First-principles data

Al1 Ga3 P4 in #215, interstitial Mn (Mn_i), an ordered alloy
functional: r²SCAN
manganese Bader net charge at a total defect charge of +2: 0.95 e
manganese Bader net charge at a total defect charge of +1: 0.74 e
manganese Bader net charge at a total defect charge of 0: 0.61 e